First-principles data

| compound | case | method | remark | result |
|---|---|---|---|---|
| P at the Σ9 (221)[1-10] symmetric tilt grain boundary in fcc Rh | substituting on the most open Rh site, one solute atom per 0.87 nm² | r²SCAN | this method missed its lab check | solute segregation energy, referenced to a substitutional site in bulk Rh (negative values favour segregation) -0.89 eV |
| Cl at the coincidence interface of Rh(111) with Ti-terminated TiN(111) | substituting for Rh 0.7 Å from the interface plane, one solute atom per 1.00 nm², matched at 16:13 surface cells, rotated by 13.9°, TiN strained by -0.4% and -0.4% | r²SCAN | not checked against measurements; an idealized interface, with no sites tried inside the TiN | solute segregation energy, referenced to a substitutional site in bulk Rh (negative values favour segregation) -0.70 eV |
| Ti at the coincidence interface of Rh(111) with β-Si3N4(0001) | one solute atom per 1.56 nm², matched at 25:3 surface cells, rotated by 30°, Si3N4 strained by 2% and 2% | r²SCAN | not checked against measurements; an idealized interface, with no sites tried inside the Si3N4 | impurity segregation energy from substitutional solution in bulk rhodium, energetically most favourable site (negative if bound) -0.51 eV |
| Mn segregant at the O-terminated Rh(111)/SiO$_{2}$(0001) coincidence interface (SiO$_{2}$ as α-quartz) | one solute per 0.81 nm² of interface, lattice-matched at 13:4 surface cells with a 13.9° twist, mismatch strain of -1.5% and -1.5% taken up by SiO$_{2}$ | RPBE | not checked against measurements; an idealized interface, with no sites tried inside the SiO2 | impurity segregation energy from substitutional solution in bulk rhodium, energetically most favourable site (negative if bound) -0.93 eV |